DFT results

RPBE//rev-vdW-DF2 run on reaction AlCl3* → AlCl2* + Cl* on Al-terminated γ-TiAl(110) precovered with 6.6 I per nm², simulation cell of 1.37 nm² in the surface plane (remark: the barrier may be far too high, as the path may not begin at the reactant's lowest pose; the surface itself rearranges; may include a further rebuilding of the surface; it binds differently on the clean surface) finished: difference in gas-referenced transition-state energy between the covered and clean surfaces (covered − clean) = 2.03 eV
rev-vdW-DF2 run on the reaction N2H4* → 2 NH2* on Ru(0001) precovered with 1.3 cod per nm², 1.59 nm² cell, cod: 1,5-cyclooctadiene (remark: this method missed its lab check on clean surfaces' barriers; the clean surface's cell may differ in width) finished: difference in gas-referenced transition-state energy between the covered and clean surfaces (covered − clean) = 0.36 eV
rev-vdW-DF2 run on reaction AlH3(N(CH3)3)* → AlH2(N(CH3)3)* + H* on Al-terminated RuAl(100) precovered with 2.5 Me-amd per nm², 1.61 nm² cell, Me-amd: N,N'-dimethylacetamidinate (remark: this method missed its lab check on clean surfaces' barriers; the clean surface's cell may differ in width) finished: difference in gas-referenced transition-state energy between the covered and clean surfaces (covered − clean) = 0.43 eV
RPBE//rev-vdW-DF2 run on reaction Ti(N(CH3)2)4* → Ti(CH3NCH2)(N(CH3)2)3* + H* on Si-terminated C54-TiSi2(111) precovered with 7.7 CH3 per nm², simulation cell of 1.82 nm² in the surface plane (remark: the surface itself rearranges; it binds differently on the clean surface) finished: difference in gas-referenced transition-state energy between the covered and clean surfaces (covered − clean) = 0.80 eV
RPBE//rev-vdW-DF2 run on reaction NiCp2* → Ni(Cp)* + (Cp)* on Ni/Si-terminated NiSi(111) precovered with 5.2 Cl per nm², simulation cell of 1.54 nm² in the surface plane (remark: the layer rearranges into a higher form than its reference, and a lower one may exist; the search may have missed a lower arrangement of the layer; DFT didn't follow the whole path; the clean surface's value is doubtful) finished: difference in gas-referenced transition-state energy between the covered and clean surfaces (covered − clean) = 1.94 eV
rev-vdW-DF2 run on the reaction MoHCp(CO)3* → MoCp(CO)3* + H* on Mo(110) precovered with 1.7 (Cp) per nm², 1.75 nm² cell (remark: this method missed its lab check on clean surfaces' barriers; the clean surface's value is doubtful) finished: difference in gas-referenced transition-state energy between the covered and clean surfaces (covered − clean) = -0.16 eV
optB88-vdW//rev-vdW-DF2 run on reaction Ir(cod)(Cp)* + O* → Ir(cyclo[CCHCHCHCH])(cod)* + OH* on Ir(211) precovered with 7.7 O per nm², 1.82 nm² cell, cod: 1,5-cyclooctadiene (remark: the same calculation in rev-vdW-DF2 missed its lab check on clean surfaces' barriers; the barrier may be too low, as DFT didn't follow the whole path; the clean surface was searched harder than the layer; it binds differently on the clean surface; the clean surface's cell may differ in width) finished: difference in gas-referenced transition-state energy between the covered and clean surfaces (covered − clean) = 2.14 eV
RPBE//rev-vdW-DF2 run on SiHCl3* → SiHCl2* + Cl* on I-precovered, Si-terminated TaSi2(10-12) (6.5 I/nm²), simulation cell of 1.53 nm² in the surface plane (remark: the surface itself rearranges; the layer rearranges into a higher form than its reference, and a lower one may exist; the search may have missed a lower arrangement of the layer; it binds differently on the clean surface) finished: difference in gas-referenced transition-state energy between the covered and clean surfaces (covered − clean) = 3.19 eV
r2SCAN+rVV10//rev-vdW-DF2 run on elementary step RhCl(PF₃)₂* → RhCl(PF₃)* + PF₃* on Rh(111) at an Al precoverage of 11.4 nm⁻², 1.57 nm² cell (remark: the same calculation in rev-vdW-DF2 missed its lab check on clean surfaces' barriers; the surface itself rearranges; counts from the reactant's rearranged layer; the top may be too high, as its layer is in a higher form than the reactant's; the search may have missed a lower arrangement of the layer; the slab's lower magnetic state isn't used; the clean surface's value is doubtful) finished: difference in gas-referenced transition-state energy between the covered and clean surfaces (covered − clean) = 0.01 eV
rev-vdW-DF2 run on surface reaction SiH3CH3* → SiH2CH3* + H* over PtSi(011), Si-terminated, axes b < a < c, with a preadsorbed Cl density of 6.3 per nm², simulation cell of 1.58 nm² in the surface plane (remark: this method missed its lab check on clean surfaces' barriers; the surface itself rearranges; it binds differently on the clean surface) finished: difference in gas-referenced transition-state energy between the covered and clean surfaces (covered − clean) = 0.27 eV
RPBE//rev-vdW-DF2 run on reaction SiHCl3* → SiHCl2* + Cl* on Si-terminated IrSi(011) (axes b < a < c) precovered with 7.6 Cl per nm², simulation cell of 1.57 nm² in the surface plane (remark: the layer rearranges into a higher form than its reference, and a lower one may exist; the clean surface's value is doubtful) finished: difference in gas-referenced transition-state energy between the covered and clean surfaces (covered − clean) = 3.08 eV
rev-vdW-DF2 run on reaction Cu(Me-amd)* → Cu* + Me-amd* on Al-terminated θ-CuAl2(001) precovered with 15.7 Al per nm², 1.46 nm² cell, Me-amd: N,N'-dimethylacetamidinate (remark: this method missed its lab check on clean surfaces' barriers; the clean surface was searched harder than the layer; the clean surface's value is doubtful) finished: difference in gas-referenced transition-state energy between the covered and clean surfaces (covered − clean) = -0.22 eV
r2SCAN+rVV10//rev-vdW-DF2 run on reaction Ni(tmeda)Cl2* + Al* → Ni(tmeda)Cl* + AlCl* on Al/Ni-terminated NiAl(110) precovered with 12.2 Al per nm², 1.64 nm² cell, tmeda: tetramethylethylenediamine (remark: the same calculation in rev-vdW-DF2 missed its lab check on clean surfaces' barriers; the surface itself rearranges; the clean surface was searched harder than the layer; the clean surface's cell may differ in width) finished: difference in gas-referenced transition-state energy between the covered and clean surfaces (covered − clean) = -0.89 eV
rev-vdW-DF2 run on reaction Ni(CH2CHCH2)(Cp)* → Ni(cyclo[CCHCHCHCH])(CH2CHCH2)* + H* on Ni-terminated δ-Ni2Si(100) (axes b < a < c) precovered with 13.4 Si per nm², simulation cell of 1.05 nm² in the surface plane (remark: this method missed its lab check on clean surfaces' barriers; the surface itself rearranges; DFT didn't follow the whole path; it binds differently on the clean surface) finished: difference in gas-referenced transition-state energy between the covered and clean surfaces (covered − clean) = 0.69 eV
r2SCAN+rVV10//rev-vdW-DF2 run on the reaction AlH3(N(CH3)3)* → AlH3* + N(CH3)3* on Al-terminated Al3Ta(110) precovered with 5.7 I per nm², 1.4 nm² cell (remark: the same calculation in rev-vdW-DF2 missed its lab check on clean surfaces' barriers; the surface itself rearranges; the layer rearranges into a higher form than its reference, and a lower one may exist; only an estimate, as no saddle converged; it binds differently on the clean surface) finished: difference in gas-referenced transition-state energy between the covered and clean surfaces (covered − clean) = 0.66 eV
RPBE//rev-vdW-DF2 run on AlCl3(ad) → AlCl2(ad) + Cl(ad) on Al/Ir-terminated IrAl(110) precovered with 15.6 × 10¹⁴ Ir atoms/cm², simulation cell of 1.02 nm² in the surface plane (remark: the clean surface's value is doubtful) finished: difference in gas-referenced transition-state energy between the covered and clean surfaces (covered − clean) = -0.06 eV